yttrium nickel silicide (YNi2Si2) (space group I4/mmm, No. 139) | GGA-PBE | density of states N(E) averaged over approximately EF ± 0.2 eV: 0.629 states/eV per atom
ruthenium nitride (Ru2N) (space group R-3m, No. 166), (11-20)-oriented surface, 5.5 Å film | r²SCAN | density of states N(E) averaged over approximately EF ± 0.2 eV: 0.790 states/eV per atom
HfSiO (100) surface (space group P4/nmm, No. 129), 4.9 Å film | GGA-PBEsol (remark: doubtful) | density of states N(E) averaged over approximately EF ± 0.2 eV: 0.265 states/eV per atom
Au3AgIn (space group P3m1), (11-20) surface, 4.6 Å film | DFT-LDA (remark: doubtful: the k-mesh, or the interpolation on it, may be too coarse) | density of states N(E) averaged over approximately EF ± 0.2 eV: 0.274 states/eV per atom
As4P3I3 (space group Cm), sheet, 4 layers | PBE+D3(BJ) | density of states N(E) averaged over approximately EF ± 0.2 eV: 0.338 states/eV per atom
MoW2GeSi5 (space group Cm, No. 8) | r2SCAN+SOC | density of states N(E) averaged over approximately EF ± 0.2 eV: 0.074 states/eV per atom
thallium arsenide (TlAs), thin (110)-oriented layer, about 9 Å thick, with Bi for the outermost As | r2SCAN+D3(BJ) | density of states N(E) averaged over approximately EF ± 0.2 eV: 0.155 states/eV per atom
NbSiC2 (space group P63mc), (10-10) surface, 11.0 Å film | GGA-PBE | density of states N(E) averaged over approximately EF ± 0.2 eV: 0.322 states/eV per atom